a free-standing (100) film of 6 cation layers cut from monoclinic (P21/c) HfO2, with 1 × (O replaced by NH) on each face per 27 Å² cell
functional: HSE06 on r²SCAN+rVV10 geometries
remark: this method missed its lab check; sensitive to the arrangement of H; the k-mesh can miss a band edge
ionization energy (IE) from the bulk VBM to the mean vacuum level of the two faces: 7.04 eV

slab model of the monoclinic Hf₀.₅Zr₀.₅O₂ (111) surface (P21/c, free-standing, 5 cation layers), Hf/Zr in alternate layers, double-sided adsorption, 4 HF per side, cell area 49 Å²
functional: r²SCAN+rVV10
remark: not checked against measurements; sensitive to the arrangement of H; the k-mesh can miss a band edge
surface ionization potential on the side where the vacuum level lies higher: 7.57 eV
ionisation energy I measured to the lower of the slab's two vacuum levels: 7.52 eV
electron affinity E_ea of the termination with the higher vacuum energy: 3.16 eV
lower-vacuum-level-side electron affinity: 3.10 eV
calculated band-gap energy (counting any surface states): 4.41 eV

slab model of the monoclinic ZrO₂ (1̄01) surface (P21/c, free-standing, 8 cation layers), after in-plane lattice relaxation, areas referred to the as-cut slab, bare surfaces
functional: r²SCAN+rVV10
remark: not checked against measurements; the k-mesh can miss a band edge
VBM depth below the mean vacuum level of the two faces: 6.89 eV
electron affinity E_vac − E_C (avg. of both sides): 2.49 eV
calculated band-gap energy (counting any surface states): 4.40 eV